Simulation summary

Task: estimate the rev-vdW-DF2 result for Na substituting for Ca in CaZnIn5 [P4/mmm] (1 in 4).
Answer: density of states within about 0.4 eV of the Fermi level 0.437 states/eV per atom

Task: estimate the r2SCAN meta-GGA result for a neutral Ge-on-Fe antisite (Ge<sub>Fe</sub>) in AlFeGe [#107] (27-site supercell).
Answer: density of states within about 0.4 eV of the Fermi level 0.207 states/eV per atom, spin polarisation near the Fermi level 46.70 %, net spin moment of the cell 10.49 μB and largest spin moment on one atom 1.579 μB

Task: estimate the DFT (PBEsol) result for Rh<sub>2</sub>NiFe<sub>7</sub>Ta<sub>2</sub> [#4] (middle impurity pair).
Answer: density of states within about 0.4 eV of the Fermi level 1.047 states/eV per atom, spin polarisation near the Fermi level -5.76 %, net spin moment of the cell 23.76 μB, largest spin moment on one atom 1.812 μB and interaction energy of the pair (negative for attraction) 0.036 eV

Q: What does mBEEF give for neutral B in an interstitial position (B<sub>i</sub>) in Zn<sub>7</sub>PdCa<sub>2</sub> [#115] (30-site supercell)?
A: The density of states within about 0.4 eV of the Fermi level is 0.398 states/eV per atom.